DFT results

| crystal | space group | case | functional | result |
|---|---|---|---|---|
| TiZr₃Hf₂N₆ | P3m1 | - | GGA-PBEsol | ΔEf -2.0 eV/atom |
| hcp Ta | - | - | GGA-PBEsol | density of states N(E) averaged over approximately EF ± 0.2 eV 1.288 states/eV per atom |
| Ga3ScAl2N6 | P31m | - | HSE | calculated smallest direct gap 4.103 eV |
| Co₂Ag | P3̄m1 | - | GGA-PBE | cell volume per atom 13 Å³ per atom |
| Al₃YLa₂O₉ | Cmmm | - | GGA-PBEsol | lattice constant a 5.293 angstrom; lattice constant b 15.86 angstrom; unit cell dimension c 3.739 angstrom; theoretical density 6.259 g cm⁻³; mean nearest-neighbour distance 2.016 angstrom; minimum distance from Y to its nearest neighbors 2.583 angstrom |
| TiCa₂SiO₆ | P4/mmm | - | SevenNet-l3i5 (machine-learned potential) | ΔEf -3.0 eV/atom |
| Ga2SeS | - | sheet | GGA-PBEsol | wavenumber of the lowest-lying optical phonon at the Brillouin zone centre (negative if imaginary) 62.31 cm^-1 |
| GdNa₃I₆ | C2 | - | PBE+U | ΔEf -1.6 eV/atom |